Computed values

Mg3Ca3LiNa2Sb2AsTe3 [P31m] by r²SCAN → heat of formation -1.15 eV per atom
InN (indium nitride) [F-43m] by r²SCAN → heat of formation -0.09 eV per atom; vs experimental value: InN (wurtzite, P63mc): formation enthalpy = -21 kJ/mol (298 K)
HfIr3B4 [P63/m] by r²SCAN → heat of formation -0.56 eV per atom
K3SbS3 (potassium thioantimonite) [P213] by r2SCAN+rVV10 → heat of formation -1.17 eV per atom
SnCa4Te5 [C2/m] by r2SCAN+rVV10 → heat of formation -1.58 eV per atom
Be4HgTe5 [I-4] by HSEsol → heat of formation -0.43 eV per atom
B1 cadmium sulfide by r2SCAN+rVV10 → heat of formation -0.75 eV per atom; vs experimental value: CdS (greenockite, P63mc): formation enthalpy = -161.9 kJ/mol (298.15 K)
TiGaCaN3 [Cc] by r²SCAN → heat of formation -1.26 eV per atom
Cd3SrO4 [R-3c] by HSE06 → heat of formation -1.43 eV per atom
IrSr4O6 [R-3c] by r²SCAN → heat of formation -2.50 eV per atom
KCsI2 [R-3m] by r2SCAN+rVV10 → heat of formation -1.72 eV per atom
Si2Te3 (silicon telluride) [Cm] by HSE06 → heat of formation -0.14 eV per atom; vs experimental value: Si2Te3 (P-31c): formation enthalpy = -18.3 kcal/mol, or -0.159 eV/atom (mass spectrometry of vapour)